First-principles data

* Sr2LiPd4Sb3 (P-4m2): DFT (PBEsol) enthalpy of formation -0.80 eV/atom
* orthorhombic AgZnCdTlS4 (No. 39): DFT (PBEsol) enthalpy of formation -0.42 eV/atom
* BeMnTe2 (I-42d): HSE06 hybrid DFT (remark: not the ground state) enthalpy of formation -0.58 eV/atom
* Pd8Ge (I4/mmm): r2SCAN+rVV10 enthalpy of formation -0.18 eV/atom